Computed values

the gas-phase dissociation BH3(PMe3) → BH2(PMe3) + H by r2SCAN-D4//ωB97X-D3(BJ) (remark: not checked against measurements) → bond dissociation energy (BDE) at 0 K 3.75 eV
gas-phase SO2F2 fragmenting into SOF2 and atomic oxygen by CCSD(T)//ωB97X-D3(BJ) (remark: not checked against measurements) → bond dissociation energy (BDE) at 0 K 4.17 eV
the gas-phase dissociation Zr(OtBu)3 → Zr(OtBu)2 + OtBu by r2SCAN-D4//ωB97X-D3(BJ) (remark: not checked against measurements) → bond dissociation energy (BDE) at 0 K 5.17 eV
gas-phase dissociation MoMeF2 → MoF2 + CH3 by B2GP-PLYP-D3(BJ)//ωB97X-D3(BJ) (remark: not checked against measurements) → bond dissociation energy (BDE) at 0 K 2.61 eV
gas-phase CHF2CH2 fragmenting into CHF2CH and atomic hydrogen, parent molecule: 2,2-difluoroethyl radical by ωB97M-V//ωB97X-D3(BJ) (remark: not checked against measurements) → bond dissociation energy (BDE) at 0 K 4.73 eV
gas-phase InH2F fragmenting into InH2 and atomic fluorine by r2SCAN-D4//ωB97X-D3(BJ) (remark: not checked against measurements) → bond dissociation energy (BDE) at 0 K 5.05 eV
the gas-phase dissociation GaMe2(CH2Ph) → GaMe2 + CH2Ph by B2GP-PLYP-D3(BJ)//ωB97X-D3(BJ) (remark: not checked against measurements; spin-contaminated) → bond dissociation energy (BDE) at 0 K 2.91 eV
gas-phase dissociation NiCpF → NiF + Cp by r2SCAN-D4//ωB97X-D3(BJ) (remark: not checked against measurements; an electronic state is unsure) → bond dissociation energy (BDE) at 0 K 3.90 eV
dissociation of gaseous SeH(SiH3) into SeH and SiH3 by B2GP-PLYP-D3(BJ)//ωB97X-D3(BJ) (remark: not checked against measurements) → bond dissociation energy (BDE) at 0 K 3.18 eV
gas-phase dissociation SiMe3(tBu) → SiMe3 + tBu by ωB97M-V//ωB97X-D3(BJ) (remark: not checked against measurements) → bond dissociation energy (BDE) at 0 K 3.60 eV
gas-phase dissociation (CH2SiH2)3 → C3H11Si3 (SMILES [CH]1[SiH2]C[SiH2]C[SiH2]1) + H, parent molecule: 1,3,5-trisilacyclohexane by ωB97M-V//ωB97X-D3(BJ) (remark: not checked against measurements) → bond dissociation energy (BDE) at 0 K 4.20 eV
the gas-phase dissociation CF3CHF → CF3CF + H, parent molecule: 1,2,2,2-tetrafluoroethyl radical by r2SCAN-D4//ωB97X-D3(BJ) (remark: not checked against measurements) → bond dissociation energy (BDE) at 0 K 4.39 eV
the gas-phase dissociation ClO3 → ClO2 + O by CCSD(T)//ωB97X-D3(BJ) (remark: not checked against measurements) → bond dissociation energy (BDE) at 0 K 1.50 eV
gas-phase dissociation PCl2(OEt) → PCl2 + OEt by r2SCAN-D4//ωB97X-D3(BJ) (remark: not checked against measurements; a structure keeps a stray imaginary mode) → bond dissociation energy (BDE) at 0 K 3.45 eV
the gas-phase dissociation AcOH → CH3CO + OH, parent molecule: acetic acid by CCSD(T)//ωB97X-D3(BJ) (remark: not checked against measurements) → bond dissociation energy (BDE) at 0 K 4.63 eV
the gas-phase dissociation Sn(tBu)(NMe2)2 → Sn(NMe2)2 + tBu by r2SCAN-D4//ωB97X-D3(BJ) (remark: not checked against measurements) → bond dissociation energy (BDE) at 0 K 0.47 eV